First-principles data

gaseous SiMe2Et, name: ethyldimethylsilicon | PBE0-D3(BJ)//ωB97X-D3(BJ) (remark: this method's mean absolute error is over its lab check's limit) | adiabatic electron affinity: 0.77 eV
gaseous Rh(NCMe), name: (acetonitrile)rhodium | ωB97M-V//ωB97X-D3(BJ) (remark: not checked against measurements; a ground state's spin is unsure; spin-contaminated) | adiabatic electron affinity: 0.52 eV